reaction 5 Ti(N(CH3)2)2Cl2(g) + 19 SiH2Cl2(g) → Ti5Si3(s) + 16 SiHCl3(g) + 10 CH3NCH2(g) + 16 H2(g) / CCSD(T) with measured sublimation enthalpies and rev-vdW-DF2's formation energy of the solid / ΔH_298K for the reaction: 12.64 eV
reaction 3 Zn(C2H5)2(g) + MoOCl3(g) → Mo(s) + 3 Zn(C2H5)Cl(g) + 5/2 C2H4(g) + CO(g) + 5/2 H2(g) / CCSD(T) with measured sublimation enthalpies / ΔH_298K for the reaction: -0.34 eV
reaction Rh(CH2CHCH2)(CO)2(g) + 3 NH3(g) → Rh(cr) + 3 HCN(g) + 2 CO(g) + 11/2 H2(g) / ωB97M(2) with measured sublimation enthalpies (remark: the same calculation in ωB97M-V missed its lab check) / ΔH_298K for the reaction: 5.66 eV
reaction Co(Me-amd)2(g) + 8 N2O(g) → Co(s) + 4 CO2(g) + 4 HCN(g) + 7 H2(g) + 8 N2(g), Me-amd: N,N'-dimethylacetamidinate / ωB97M-V with measured sublimation enthalpies (remark: this method missed its lab check) / ΔH_298K for the reaction: -18.92 eV
reaction Ti(CH3)2Cp2(g) + 4 SiH3Cl(g) → TiSi2(s) + 2 SiCl2(g) + 5 C2H4(g) + 2 CH4(g) / ωB97M-V with measured sublimation enthalpies and rev-vdW-DF2's formation energy of the solid (remark: this method missed its lab check) / ΔH_298K for the reaction: 0.77 eV
reaction Ni(iPr-amd)2(g) + Al(CH3CH(CH2)CH3)3(g) → NiAl(s) + 2 CH3CH(CH3)NC(CH3)NC(CH3)CH3(g) + 3 CH3C(CH2)CH3(g) + 5/2 H2(g), iPr-amd: N,N'-diisopropylacetamidinate / ωB97M-V with measured sublimation enthalpies and rev-vdW-DF2's formation energy of the solid (remark: this method missed its lab check) / ΔH_298K for the reaction: 1.36 eV
the reaction 2 Ni(iPr-dad)2(g) + 6 Al(CH3)3(g) → Ni2Al3(s) + 3 AlH(CH3)2(g) + 12 CH3CCH(g) + 8 HCN(g) + 41/2 H2(g), iPr-dad: 1,4-diisopropyl-1,4-diazabutadiene / ωB97M-V with measured sublimation enthalpies and rev-vdW-DF2's formation energy of the solid (remark: this method missed its lab check) / ΔH_298K for the reaction: 36.14 eV
reaction Co(CH2CHCH2)(CO)3(g) + 2 SiH2Cl2(g) → CoSi2(s) + 3/2 C2H2(g) + 3 CO(g) + H2(g) + 4 HCl(g) / ωB97M-V with measured sublimation enthalpies and rev-vdW-DF2's formation energy of the solid (remark: this method missed its lab check) / ΔH_298K for the reaction: 4.58 eV
overall reaction WCl6(g) + 3 CH3CH2OH(g) → W(s) + 3 CH3CHO(g) + 6 HCl(g) / CCSD(T) with measured sublimation enthalpies / ΔH_298K for the reaction: 2.05 eV
the reaction 1/2 [RuCl2(CO)3]2(g) + Zn(C2H5)2(g) → Ru(s) + ZnCl2(g) + C2H4(g) + C2H6(g) + 3 CO(g) / ωB97M-V with measured sublimation enthalpies (remark: this method missed its lab check) / ΔH_298K for the reaction: 0.12 eV
reaction Pt(acac)2(g) + 3/4 (CH3)3CNH2(g) → Pt(s) + 7/4 Hacac(g) + 3/4 CH3C(CH2)NH2(g) + 3/4 C2H4(g) + 1/2 CO(g), Hacac: acetylacetone (enol), acac: acetylacetonate / CCSD(T) with measured sublimation enthalpies / ΔH_298K for the reaction: 0.20 eV
reaction Sc(acac)3(g) + SiH3CH3(g) → ScSi(s) + 9/4 CH3C(O)CHCCH2(g) + 15/4 CO(g) + 19/4 H2(g) + CH4(g), acac: acetylacetonate / ωB97M(2) with measured sublimation enthalpies and rev-vdW-DF2's formation energy of the solid (remark: the same calculation in ωB97M-V missed its lab check) / ΔH_298K for the reaction: 12.65 eV
reaction MoH2Cp2(g) + 5 SiH2I2(g) → MoSi2(s) + 2 cyclo[CH(SiI3)CHCHCHCH](g) + SiI4(g) + 6 H2(g) / CCSD(T) with measured sublimation enthalpies and rev-vdW-DF2's formation energy of the solid / ΔH_298K for the reaction: -2.62 eV
reaction 3 Cu(P(CH3)3)Cp(g) + 3/2 [Al(CH3)2Cl]2(g) → Cu3Al(s) + Al(CH3)2Cp(g) + AlCl3(g) + 2 CpH(g) + 3 P(CH3)3(g) + 2 C2H4(g) + H2(g) / CCSD(T) with measured sublimation enthalpies and rev-vdW-DF2's formation energy of the solid / ΔH_298K for the reaction: 4.14 eV
reaction NiCp2(g) + 5 N2H4(g) → Ni(s) + 10 HCN(g) + 10 H2(g) / ωB97M-V with measured sublimation enthalpies (remark: this method missed its lab check) / ΔH_298K for the reaction: 6.58 eV
reaction Rh(CH2CHCH2)3(g) + Al(CH3)3(g) → RhAl(s) + 5/2 CH3CHCH2(g) + 9/4 C2H4(g) / CCSD(T) with measured sublimation enthalpies and rev-vdW-DF2's formation energy of the solid / ΔH_298K for the reaction: -2.39 eV
reaction Ti(N(CH3)2)3Cp(g) + 2 SiHCl3(g) → TiSi(s) + SiCl4(g) + 4 C2H4(g) + 3 HCN(g) + 2 H2(g) + 2 HCl(g) / ωB97M(2) with measured sublimation enthalpies and rev-vdW-DF2's formation energy of the solid (remark: the same calculation in ωB97M-V missed its lab check) / ΔH_298K for the reaction: 7.83 eV
reaction Sc(Me-amd)Cp2(g) + 3 [AlCl3]2(g) + 8 H2(g) → Al3Sc(s) + Al(Me-amd)Cl2(g) + 2 AlCp(g) + 16 HCl(g), Me-amd: N,N'-dimethylacetamidinate / ωB97M(2) with measured sublimation enthalpies and rev-vdW-DF2's formation energy of the solid (remark: the same calculation in ωB97M-V missed its lab check) / ΔH_298K for the reaction: 22.43 eV
reaction Cu(hfac)(vtms)(g) + 3/2 (CH3)3CNH2(g) → Cu(s) + 1/2 Hhfac(g) + vtms(g) + 3/2 CH3C(CH2)CH3(g) + 3/2 HCN(g) + CO(g) + 3 HF(g), Hhfac: hexafluoroacetylacetone (enol), hfac: hexafluoroacetylacetonate, vtms: vinyltrimethylsilane, SiC5H12 / CCSD(T) with measured sublimation enthalpies / ΔH_298K for the reaction: 2.69 eV
reaction 2 [AlH(CH3)2]2(g) + 1/3 [CuI]3(g) → CuAl(s) + 2 Al(CH3)3(g) + Al(CH3)2I(g) + 2 H2(g) / CCSD(T) with measured sublimation enthalpies and rev-vdW-DF2's formation energy of the solid / ΔH_298K for the reaction: 0.20 eV
reaction 5 Mo(N(CH3)2)4(g) + 3 SiH4(g) → Mo5Si3(s) + 16 HN(CH3)2(g) + 4 CH3NCH2(g) / CCSD(T) with measured sublimation enthalpies and rev-vdW-DF2's formation energy of the solid / ΔH_298K for the reaction: -10.34 eV
the reaction Ni(iPr-amd)2(g) + Si2H6(g) → NiSi2(s) + 6 C2H2(g) + 4 HCN(g) + 12 H2(g), iPr-amd: N,N'-diisopropylacetamidinate / ωB97M-V with measured sublimation enthalpies and rev-vdW-DF2's formation energy of the solid (remark: this method missed its lab check) / ΔH_298K for the reaction: 20.16 eV
reaction 4 Al(CH3CH(CH2)CH3)3(g) + TiCpCl3(g) → TiAl(s) + 3 AlCl(g) + 12 CH3C(CH2)CH3(g) + 5/3 CH3CCH(g) + 31/6 H2(g) / ωB97M(2) with measured sublimation enthalpies and rev-vdW-DF2's formation energy of the solid (remark: the same calculation in ωB97M-V missed its lab check) / ΔH_298K for the reaction: 14.81 eV
reaction 2 [RuF5]2(g) + 16 SiH3Cl(g) → Ru4Si3(s) + 5 SiF4(g) + 8 SiCl2(g) + 24 H2(g) / ωB97M-V with measured sublimation enthalpies and rev-vdW-DF2's formation energy of the solid (remark: this method missed its lab check) / ΔH_298K for the reaction: -39.17 eV